Calculated properties

crystal & symmetry & functional & result \\
\hline
AlZrSc$_2$(112) surface & I4/mmm, tetragonal & GGA-PBE & surface formation energy 1.33 J m-2 \\
Cu3I2Cl & Pnma & r2SCAN+rVV10 & cell volume per atom 23.4 Å3/atom \\